According to r²SCAN, ScTiCoIr (F-43m) has a formation enthalpy of -0.7 eV/atom. Experiment gives MnCr2S4 (Fd-3m) a saturation moment per atom of 0.171 μB (spinel, 1.5 K, extrapolated to zero field, magnetization). At the r2SCAN + spin-orbit coupling level, spinel MnCr2S4 (Fd-3m) shows a magnetic polarization J (spin only) of 0.54 T. At the r²SCAN level, Sc6Ge2AsTe3 (C2/m) shows an atomic volume of 23 A^3/atom. According to r²SCAN, V2W2Mo3 (C2/m) has an unscreened free-carrier plasma energy ħω_p of 6.68 eV, a minimum unscreened plasma energy over polarizations of 6.43 eV, a lowest plasmon frequency of 10.98 eV, a plasmonic quality factor −ε_1/ε_2 at 633 nm of 0.07, a percentage of solar radiation absorbed by an opaque slab of 35 % and a visible light transmittance of a 10 nm film of 16 %. According to r²SCAN, Ca2PtAl4Ge2 (I4/mmm) has a N(E_F) including spin-orbit coupling of 0.19 per eV per atom. At the r²SCAN level, Co3RhSb4 (P2/m) shows a n(Sb 5p) per atom summed over filled states of 3.4 and an antimony 5p band centre (filled states only, Fermi level at zero) of -3.94 eV. At the r2SCAN+rVV10 level, GdTbAg2Te4 (Cmm2) (remark: 4f levels left out) shows an E_hull of 0.0 meV atom⁻¹, a ρ of 7.32 g/cm3 and a net magnetic moment excluding Tb 4f moments of 0.00 μB per formula unit. According to r2SCAN+rVV10, RbSrTaS4 (P2_1/m) has an electron DOS effective mass of 1.8 m_0, an effective density of states for electrons at room temperature of 6e+19 per cm³, an energy separation to the next conduction band of 0.28 eV, a m_h* of 1.4 m_0, a hole DOS effective mass of 3.9 m_0 and a valence-band effective DOS at room temperature of 1.9e+20 per cm³.